According to DFT (r2SCAN), IrNb15N20 (iridium niobium nitride) (Cm, #8) has a shear modulus of 142 GPa and an E of 365 GPa.
According to r²SCAN+rVV10, the (001) surface of La4YTe7 (lanthanum yttrium telluride) (C2/m, #12) has a surface energy of 0.56 J/m2.
According to DFT (LDA), N_i in Hf2B3 (hafnium boride) (Cmcm, #63) has a binding energy (BE) of one additional N atom of 2.40 eV, a ΔV on adding one N atom of 6.7 Å3 and a net cell magnetic moment change ΔM for one added N atom of 0.00 μ_B.
At the DFT (r2SCAN) level, Sc4As3Se (Cmmm) shows a total magnetic moment per atom of 0.00 μB/atom.
At the DFT (r2SCAN) level, Pt7Ag intermetallic (Fm-3m, #225) shows a shear modulus of 71 GPa and an E of 195 GPa.
At the DFT (r2SCAN) level, Sc2SbTe (P6_3/mmc, #194) shows a cell volume per atom of 25.6 Å³/atom.
According to DFT (r2SCAN), the (02-21) surface of Ni2ZnSi2 (nickel zinc silicide) (P-3m1, #164) (NM calculation) has an E_vac − E_F of 4.68 eV.
At the r²SCAN+rVV10 level, K2Si (potassium silicide) (R-3m, #166) shows a shear modulus of 7 GPa and an E of 18 GPa.